Simulation summary

Q: What does r²SCAN+rVV10 give for a free-standing (011) film of 4 cation layers cut from polar orthorhombic (Pca21) Hf0.5Zr0.5O2 (polar axis c, Hf and Zr in alternate planes, with 1 × (F⁻ added on the positive face and O replaced by F on the negative face) per 37 Å² cell) (remark: not checked against measurements)?
A: The surface stress component parallel to the 5.25 Å lattice vector (positive = tensile) is -0.69 N/m, the surface stress perpendicular to the 5.25 Å cell edge (tensile positive) is 3.32 N/m and the absolute in-plane shear surface stress parallel to the 5.25 Å cell edge is 0.01 N/m.

Task: estimate the r²SCAN+rVV10 result for an unsupported (110) nanosheet comprising 8 cationic layers of m-HfO2 (P21/c) (surface oxygen replaced by fluorine (2 F per O), 2 O exchanged per side per 38 Å²) (remark: not checked against measurements).
Answer: surface stress component parallel to the 5.25 Å lattice vector (positive = tensile) -0.12 N/m, surface stress perpendicular to the 5.25 Å cell edge (tensile positive) -0.59 N/m and absolute in-plane shear surface stress parallel to the 5.25 Å cell edge 0.06 N/m